a (010)-oriented monoclinic InGaPAs surface in Pm (film thickness 10.2 Å) was studied in PBE, where its ionization potential (IP) equals 4.98 eV.
An atomically thin sheet of hexagonal MoSeTe in P6_3mc (3 ML) was studied in MS2 (remark: doubtful), where its ionization potential (IP) equals 5.68 eV.
Within vdW-DF-cx, the (001) surface of GeSi2 in C2/m (11.5 Å film, hydrogen-capped) is found to have an ionization potential (IP) of 4.56 eV.
An atomically thin sheet of SnPtSe4 was studied in PBEsol, where its ionization potential (IP) equals 5.45 eV.
Within PBE, the (100) surface of Sc5AlN6 in C2/m (13.4 Å film) is found to have an ionization potential (IP) of 3.35 eV.
a (11-20)-oriented rhombohedral CdZnSeTe surface in R3m (film thickness 6.5 Å) was studied in HSE06@PBE, where its ionization potential (IP) equals 5.96 eV.
The point defect v_Te⁰ (next to 3 Sb) in a sheet of SbInSeTe2 (simulation box of 35 atoms) was studied in LDA (remark: doubtful), where its ionization potential (IP) equals 4.83 eV.
a (100)-oriented tetragonal ZrHfSe4 surface in I-4m2 (film thickness 5.3 Å) was studied in PBEsol, where its ionization potential (IP) equals 5.83 eV.
Within HSE06, an atomically thin sheet of PbSn3O4 (remark: doubtful) is found to have an ionization potential (IP) of 5.26 eV.
The (001) surface of monoclinic HfO2 in P21/c (10.5 Å film) was studied in PBE, where its ionization potential (IP) equals 7.18 eV.
Within LDA, a (11-20)-oriented trigonal In2AlP2As surface in P3m1 (film thickness 6.2 Å) is found to have an ionization potential (IP) of 5.45 eV.
Within PBE+D3, the (11-20) surface of Ga2O3 in R-3 (10.2 Å film) is found to have an ionization potential (IP) of 7.64 eV.
Within PBEsol, the (110) surface of BaThTe4 in C2/m (11.4 Å film) is found to have an ionization potential (IP) of 4.84 eV.
Within PBE, the (110) surface plane of monoclinic lutetium pyrosilicate (Lu2Si2O7) in C2/m (film thickness 5.3 Å) is found to have an ionization potential (IP) of 6.30 eV.
a (001)-oriented orthorhombic Mg3Zn2O5 surface in Immm (film thickness 15.0 Å) was studied in PBEsol, where its ionization potential (IP) equals 4.31 eV.
The (11-20) surface of Al2NP in R3m (3.4 Å film) was studied in PBEsol, where its ionization potential (IP) equals 5.82 eV.